Calculated properties

| crystal | symmetry | case | method | remark | isotropic ¹¹⁹Sn hyperfine coupling a [MHz] | axial ¹¹⁹Sn hyperfine coupling b (A∥ = a + 2b) [MHz] |
|---|---|---|---|---|---|---|
| rutile SnO2 | P42/mnm | N on O's site next to N on O's site, charge 0, spin 1, about C2h symmetry, nucleus: Sn with 5 O at 2.03 to 2.08 Å and 1 N at 2.10 Å, 2.1 Å from the atom with the most spin, mean of 2 alike | DD-PBE0 on HSE06 geometries | the isotropic part lacks core polarization | 153 | 4.41 |